Calculated properties

| Formula | Symmetry | System | Theory | Result |
|---|---|---|---|---|
| Gd4Zr3O12 | P-1 | (01-2) surface, ending in 2 O over O | DFT-r2SCAN | Gd magnetic moment (topmost sites, within atomic spheres) 6.85 μB |
| MoCoSr2O6 | P-1 | (10-1) facet, a half-occupied layer of Co termination above SrO2 | r2SCAN+U | Co magnetic moment (topmost sites, within atomic spheres) 2.33 μB |